Simulation summary

With TASK, we obtain for an O vacancy near the interface of amorphous SiO2 on amorphous InGaZnO4 (model 2) (5.7 Å into the amorphous SiO2 from interface 1, at a site bonded to 2 Si) (remark: one site in one model; one charge is only metastable; the same calculation in HSE06 missed its lab check) a (+1/0) charge transition level above the VBM of amorphous InGaZnO4 of -0.20 eV.